First-principles data

rev-vdW-DF2 gives Ti3MoSe4Te4 (space group P3m1) (in the W3MoSe4Te4 lattice) a density of states within about 0.4 eV of the Fermi energy of 0.613 states/eV per atom.
optB88-vdW gives Mo3CB2 (space group Amm2) a density of states within about 0.4 eV of the Fermi energy of 0.483 states/eV per atom.
PBEsol gives CrMo3N2 (space group C2/m) (in the WMo3N2 lattice) (remark: doubtful) a density of states within about 0.4 eV of the Fermi energy of 0.744 states/eV per atom.
PBEsol predicts that Cd2Ru2O7 (space group Fd-3m) has a density of states within about 0.4 eV of the Fermi energy of 0.645 states/eV per atom.